Cs2HfO3 [No. 63] | r2SCAN | density: 6.33 g/cm³ | energy above competing phases: -71 meV/atom | cohesive energy: 5.40 eV/atom
Ca3InGeI5 [P3m1] | optB86b-vdW | density: 4.23 g/cm³ | energy above competing phases: 68 meV/atom
CKN [No. 107] | r2SCAN+rVV10 | density: 1.67 g/cm³ | cohesive energy: 4.86 eV/atom; vs lab value: CKN (cubic, Fm-3m): density 1.52 g/cm³
Ag3Ca5 [No. 140] | PBE | density: 3.63 g/cm³ | energy above competing phases: -6 meV/atom | cohesive energy: 2.43 eV/atom | states at Fermi level: 0.68 per eV per atom
FeLa2N5W [No. 123] | r2SCAN | density: 8.24 g/cm³ | energy above competing phases: 29 meV/atom | cohesive energy: 6.00 eV/atom
KSrIr4Si4 [P4/mmm] | r2SCAN | density: 8.85 g/cm³ | energy above competing phases: 8 meV/atom | cohesive energy: 5.75 eV/atom | states at Fermi level: 0.22 per eV per atom
B2Os2ScV [No. 189] | r2SCAN | density: 11.85 g/cm³ | energy above competing phases: -28 meV/atom | cohesive energy: 6.91 eV/atom | states at Fermi level: 0.35 per eV per atom
InO4V [No. 82] | r2SCAN | density: 2.80 g/cm³ | energy above competing phases: 168 meV/atom | cohesive energy: 5.19 eV/atom; vs lab value: InO4V (phase not stated): density 4.61 g/cm³ (crystalline phase)